DFT results

r2SCAN run on yttrium palladium silicide Y2Pd5Si2 (space group #123) finished: shear modulus = 58 GPa, Young's modulus = 153 GPa
r2SCAN run on lanthanum tin oxide La2SnO (space group #129) finished: shear modulus = 31 GPa, Young's modulus = 81 GPa
r2SCAN+rVV10 run on Cd3AsCl3 (space group #62) finished: shear modulus = 11 GPa, Young's modulus = 29 GPa
r2SCAN run on half-Heusler MgNiBi (space group F-43m) finished: shear modulus = 39 GPa, Young's modulus = 101 GPa